[transition-state theory on ωB97M-V//r²SCAN+rVV10 (no better than guessing on published processes)] a-MoO3 (4.1 OH/nm², model of Mo native oxide) vs. a-SiO2 (4.1 OH/nm²), initial uptake of Hf(NO3)4 with no inhibitor, partial pressure of the precursor: 10 Pa (remark: r2SCAN+rVV10 missed its lab check on sticking probabilities; first steps on ideal surfaces, not a film's selectivity; one patch of a glass that a learned potential made; the slab has a lower form; this approach missed its lab check on selectivity): log₁₀ of the uptake-rate ratio of oxidized Mo to SiO2 at 250 °C = -0.7, log₁₀ of the uptake-rate ratio of oxidized Mo to SiO2 at 350 °C = -0.4